* Hg3S2Se (P63mc), +2% biaxial strain in the (0001) plane: Stillinger-Weber (force field) E_strained − E_unstrained 6.549 meV atom⁻¹, avg. in-plane stress (+ = tension) 1.980 GPa